Computed values

compound & symmetry & theory & result \\
\hline
rhombohedral In2 Mg2 Pt3 & R-3m & r2SCAN & elastic constant (C11) 203 GPa; elastic constant (C12) 115 GPa; elastic constant (C13) 74.7 GPa; elastic constant (C33) 163 GPa; elastic constant (C44) 49.9 GPa; elastic constant (C14) -3.9 GPa \\
BaCo2S3 & Cmcm & r2SCAN & elastic constant (C44) 15.9 GPa; elastic constant (C55) 20.6 GPa; elastic constant (C66) 11.3 GPa \\
tetragonal Mn1 Si3 V4 & I4/mcm & r2SCAN & elastic constant (C11) 391 GPa; elastic constant (C12) 103 GPa; elastic constant (C13) 80.9 GPa; elastic constant (C33) 383 GPa; elastic constant (C44) 96.5 GPa; elastic constant (C66) 143 GPa \\
tetragonal Ir4 La2 Sb3 Zn1 & P-4m2 & r2SCAN & elastic constant (C11) 207 GPa; elastic constant (C12) 89.2 GPa; elastic constant (C13) 128 GPa; elastic constant (C33) 207 GPa; elastic constant (C44) 53.3 GPa; elastic constant (C66) 46.8 GPa \\
orthorhombic Co1 Mn2 & Pnma & r2SCAN & elastic constant (C11) 266 GPa; elastic constant (C12) 31.4 GPa; elastic constant (C13) 29.5 GPa; elastic constant (C22) 213 GPa; elastic constant (C23) 73.9 GPa; elastic constant (C33) 249 GPa \\
monoclinic Cu1 Ga1 Pt3 & C2/c & r2SCAN & elastic constant (C11) 312 GPa; elastic constant (C12) 194 GPa; elastic constant (C13) 151 GPa; elastic constant (C22) 273 GPa; elastic constant (C23) 182 GPa; elastic constant (C33) 333 GPa \\
rhombohedral Ni1 Pt3 & R-3m & r2SCAN & elastic constant (C11) 415 GPa; elastic constant (C12) 188 GPa; elastic constant (C13) 164 GPa; elastic constant (C33) 351 GPa; elastic constant (C44) 56.9 GPa; elastic constant (C14) 19.0 GPa \\
tetragonal Ga1 Si1 Y1 & I4_1md & r2SCAN & elastic constant (C11) 136 GPa; elastic constant (C12) 61.5 GPa; elastic constant (C13) 62.9 GPa; elastic constant (C33) 210 GPa; elastic constant (C44) 62.3 GPa; elastic constant (C66) 71.6 GPa \\
C3H6AuIN2S & P21/c & r2SCAN+rVV10 & elastic constant (C46) 2.6 GPa \\
orthorhombic Al1 Y3 Zn1 & Cmcm & r2SCAN & elastic constant (C11) 116 GPa; elastic constant (C12) 45.7 GPa; elastic constant (C13) 18.5 GPa; elastic constant (C22) 79.4 GPa; elastic constant (C23) 44.1 GPa; elastic constant (C33) 111 GPa \\
orthorhombic Al4 Ba1 Ca1 Pd2 & Amm2 & r2SCAN & elastic constant (C11) 114 GPa; elastic constant (C12) 50.5 GPa; elastic constant (C13) 32.4 GPa; elastic constant (C22) 132 GPa; elastic constant (C23) 26.9 GPa; elastic constant (C33) 62.7 GPa \\
monoclinic Al11 Mg17 Pt1 & Cm & r2SCAN & elastic constant (C44) 38.1 GPa; elastic constant (C55) 24.4 GPa; elastic constant (C66) 24.8 GPa; elastic constant (C15) -0.2 GPa; elastic constant (C25) -4.8 GPa; elastic constant (C35) 2.8 GPa \\
hexagonal In1 La2 & P-6m2 & r2SCAN & elastic constant (C11) 66.5 GPa; elastic constant (C12) 38.3 GPa; elastic constant (C13) 20.2 GPa; elastic constant (C33) 78.6 GPa; elastic constant (C44) 20.6 GPa \\
orthorhombic GdAlO3 & - & r2SCAN & elastic constant (C44) 147 GPa; elastic constant (C55) 103 GPa; elastic constant (C66) 160 GPa \\
Sr4Mg6F19 & I23 & r2SCAN & elastic constant (C11) 105 GPa; elastic constant (C12) 25.5 GPa; elastic constant (C44) 26.1 GPa \\
Heusler Ni2VGa & - & r2SCAN & elastic constant (C11) 217 GPa; elastic constant (C12) 201 GPa; elastic constant (C44) 122 GPa \\
EuB5O7F3 & Cmc21 & r2SCAN & elastic constant (C11) 200 GPa; elastic constant (C12) 2.9 GPa; elastic constant (C13) 12.5 GPa; elastic constant (C22) 84.1 GPa; elastic constant (C23) 5.7 GPa; elastic constant (C33) 57.8 GPa \\
Ta6WMo5 & Immm & r2SCAN & elastic constant (C11) 344 GPa; elastic constant (C12) 170 GPa; elastic constant (C13) 218 GPa; elastic constant (C22) 392 GPa; elastic constant (C23) 170 GPa; elastic constant (C33) 345 GPa \\
tetragonal Fe2 In1 Nb1 & P4/mmm & r2SCAN & elastic constant (C11) 254 GPa; elastic constant (C12) 53.6 GPa; elastic constant (C13) 109 GPa; elastic constant (C33) 163 GPa; elastic constant (C44) 101 GPa; elastic constant (C66) 63.0 GPa \\
orthorhombic Al5 Ni1 Pd1 Sr1 & Imm2 & r2SCAN & elastic constant (C44) 47.9 GPa; elastic constant (C55) 53.0 GPa; elastic constant (C66) 72.4 GPa \\
Bi(TeO3)I & P21/c & r2SCAN+rVV10 & elastic constant (C11) 37.7 GPa; elastic constant (C12) 10.9 GPa; elastic constant (C13) 20.7 GPa; elastic constant (C22) 81.4 GPa; elastic constant (C23) 15.1 GPa; elastic constant (C33) 59.8 GPa \\
Y3ScIn4 & P4/mmm & r2SCAN & elastic constant (C11) 75.0 GPa; elastic constant (C12) 57.4 GPa; elastic constant (C13) 58.0 GPa; elastic constant (C33) 75.5 GPa; elastic constant (C44) 51.1 GPa; elastic constant (C66) 51.5 GPa \\
monoclinic Pd2 Rh1 Te4 & C2/m & r2SCAN & elastic constant (C46) -3.3 GPa \\
monoclinic Bi4 S5 Te1 & C2/m & r2SCAN+rVV10 & elastic constant (C44) 33.9 GPa; elastic constant (C55) 11.5 GPa; elastic constant (C66) 12.7 GPa; elastic constant (C15) -7.2 GPa; elastic constant (C25) -10.6 GPa; elastic constant (C35) -14.4 GPa \\
monoclinic Al3 C3 Cr4 Y2 & C2/c & r2SCAN & elastic constant (C44) 102 GPa; elastic constant (C55) 99.0 GPa; elastic constant (C66) 116 GPa; elastic constant (C15) -0.3 GPa; elastic constant (C25) 0.2 GPa; elastic constant (C35) -0.6 GPa \\
tetragonal Ga9 Sc1 Zr2 & P4/mmm & r2SCAN & elastic constant (C11) 151 GPa; elastic constant (C12) 70.3 GPa; elastic constant (C13) 71.9 GPa; elastic constant (C33) 146 GPa; elastic constant (C44) 33.5 GPa; elastic constant (C66) 38.0 GPa \\
RbCO3 & C2/c & r2SCAN & elastic constant (C44) 6.9 GPa; elastic constant (C55) 10.0 GPa; elastic constant (C66) 10.5 GPa; elastic constant (C15) -0.8 GPa; elastic constant (C25) 2.9 GPa; elastic constant (C35) 13.4 GPa \\
Ta2S3 & P21/m & r2SCAN & elastic constant (C46) 17.4 GPa \\
Rb2Y2NpSe6 & C2/m & r2SCAN+rVV10 & elastic constant (C11) 71.3 GPa; elastic constant (C12) 20.4 GPa; elastic constant (C13) 16.2 GPa; elastic constant (C22) 73.2 GPa; elastic constant (C23) 16.8 GPa; elastic constant (C33) 47.1 GPa \\
monoclinic Al2 Te5 & C2/m & r2SCAN+rVV10 & elastic constant (C44) 20.1 GPa; elastic constant (C55) 11.6 GPa; elastic constant (C66) 10.8 GPa; elastic constant (C15) 0.4 GPa; elastic constant (C25) -3.1 GPa; elastic constant (C35) 5.4 GPa \\
tetragonal Cu1 Pd1 Pt1 Ta1 & I-4m2 & r2SCAN & elastic constant (C11) 288 GPa; elastic constant (C12) 224 GPa; elastic constant (C13) 192 GPa; elastic constant (C33) 367 GPa; elastic constant (C44) 102 GPa; elastic constant (C66) 154 GPa \\
orthorhombic Al3 Cu2 Fe1 Sc1 Zr2 & Amm2 & r2SCAN & elastic constant (C11) 178 GPa; elastic constant (C12) 93.2 GPa; elastic constant (C13) 83.7 GPa; elastic constant (C22) 176 GPa; elastic constant (C23) 79.5 GPa; elastic constant (C33) 185 GPa \\